Calculated properties

HSE06 predicts that a neutral sulfur vacancy (site 1 of 7) in monoclinic Zn7CdS7Se [Pm, no. 6] (calculated in a cell of 32 atoms) has an average outward relaxation of the first-neighbor shell around the defect of -0.162 Å and a largest displacement of a host atom of 0.623 Å. r2SCAN predicts that a neutral nickel vacancy in monoclinic Sn2NiCu3Ag2 [Pm, no. 6] (calculated in a cell of 32 atoms) has an average outward relaxation of the first-neighbor shell around the defect of 0.013 Å and a largest displacement of a host atom of 0.185 Å.